First-principles data

- Mo2C [No. 60], interstitial O (O_i), in equilibrium with H2O and H2 at 1 bar each, compound phases excluded: PBEsol on rescaled r2SCAN geometries (remark: not checked against measurements; the lowest interstitial has a host atom off its site, which may take a high barrier to reach; in the undisturbed crystal it would dissolve less, bind to vacancies more strongly and perhaps move faster) log10 of the solubility in O atoms per host atom (100 °C) -30.9, log10 of the solubility in O atoms per host atom (400 °C) -18.2, log10 of the solubility in O atoms per host atom (800 °C) -12.1
- CoSi2 [No. 225], interstitial O (O_i), p(O2) = 1 bar, compound formation neglected: r²SCAN (remark: not checked against measurements; beyond the dilute limit, so only a formal value) log10 of the solubility in O atoms per host atom (100 °C) 10.1, log10 of the solubility in O atoms per host atom (400 °C) 4.1, log10 of the solubility in O atoms per host atom (800 °C) 1.4
- Ti3SiC2 [No. 194], interstitial O (O_i), host C forced off its site and replaced there by O, exposed to 1 bar O2 gas, compound formation suppressed: r2SCAN+rVV10 on rescaled r2SCAN geometries (remark: not checked against measurements; the lowest interstitial has a host atom off its site, which may take a high barrier to reach; beyond the dilute limit, so only a formal value) log10 of the solubility in O atoms per host atom (100 °C) 33.4, log10 of the solubility in O atoms per host atom (400 °C) 16.5, log10 of the solubility in O atoms per host atom (800 °C) 8.7
- V2N [No. 162], interstitial O (O_i), in equilibrium with H2O and H2 at 1 bar each, compound phases excluded: r²SCAN (remark: not checked against measurements) log10 of the solubility in O atoms per host atom (400 °C) -2.1, log10 of the solubility in O atoms per host atom (800 °C) -2.0
- TiC [No. 225], interstitial O (O_i), O kicks out one C and occupies its site, H2O and H2 partial pressures of 1 bar each, neglecting compound formation: r2SCAN+rVV10 on rescaled r2SCAN geometries (remark: not checked against measurements) log10 of the solubility in O atoms per host atom (100 °C) -16.0, log10 of the solubility in O atoms per host atom (400 °C) -9.5, log10 of the solubility in O atoms per host atom (800 °C) -6.3